First-principles data

Formula; Space group; Method; Result
Bi4Ba3; Fdd2; r2SCAN+rVV10; E_f -1.0 eV atom⁻¹
Au6Y5La; Cmmm; DFT-r2SCAN; "Im ε_inter at ħω = 3 eV 5.5; Im ε_inter at ħω = 5 eV 7.1"
Zn3CoHf; P21/m; DFT-r2SCAN; "G 37.2 GPa; E 101 GPa; ν 0.36; density 9.76 g/cm³; bulk modulus of elasticity 120 GPa; A^U 5.3"
GaAu2Sr; Pnma; DFT-r2SCAN; "L* 79; CIE 1976 a* coordinate 2; color parameter b* -1; chroma C* 2"
BiSr4SbO; Cmcm; r2SCAN+rVV10; "bandgap pressure coefficient αP -31.9 meV/GPa; theoretical slope of Eg versus the natural logarithm of volume 1.40 eV; theoretical dE_g^dir/d ln V 1.47 eV; bulk modulus of elasticity 43.8 GPa"
Rh2CoMg; P4/mmm; DFT-r2SCAN; mean interband ε″ (800–2500 nm) 34
C14H13AgF6N5P; P-1; r2SCAN+rVV10; "stiffness coefficient c45 2.2 GPa; stiffness coefficient c46 1.2 GPa; stiffness coefficient c56 2.5 GPa"
CsGdMgSe3; Cmcm; DFT-HSE06; theoretical direct gap Eg^dir 3.37 eV
RhBiO3; R3c; DFT-r2SCAN; "⟨V_Bader⟩(Bi) 17.0 Å³; ⟨V_Bader⟩(Rh) 12.0 Å³; ⟨V_Bader⟩(O) 11.0 Å³"
Np2CeTl2S6; C2/m; r2SCAN+rVV10; "valence-band effective DOS at 300 K 3.9e+20 cm^-3; splitting between the top valence band and the next same-spin band 0.00 eV; absolute energy difference between the majority- and minority-spin VBMs 1.05 eV"
BaH4S3; Pmc21; r2SCAN+rVV10; "dNN(H–S) 1.35 Å; dNN(Ba–S) 3.20 Å"
Ga2Pd8B; C2/m; DFT-r2SCAN; "plasma frequency ωp 4.54 eV; rms band velocity at the Fermi level 5.60 ×10⁵ m/s; ρ0λ product 14.0 ×10⁻¹⁶ Ω m²; lowest Drude plasma frequency 4.33 eV; plasma frequency along the direction where it is highest 4.80 eV; ρλ along the most favorable axis 12.7 ×10⁻¹⁶ Ω m²"